{"compound": "In₀.₁₂₅Ga₀.₈₇₅N/Al₀.₆₈₇₅Ga₀.₃₁₂₅N interface, pseudomorphic on GaN(0001)", "method": "HSE06+SOC", "remark": "this method failed a lab check: barrier for holes", "hole barrier from the first layer into the second [eV]": 0.530}
{"compound": "GaAs₀.₅P₀.₅/Zn₀.₇₅Mg₀.₂₅S₀.₂₅Se₀.₇₅ interface, pseudomorphic on Ge(110)", "method": "HSE06+SOC", "hole barrier from the first layer into the second [eV]": 1.13, "calculated first layer's gap [eV]": 1.64, "calculated second layer's gap [eV]": 2.71}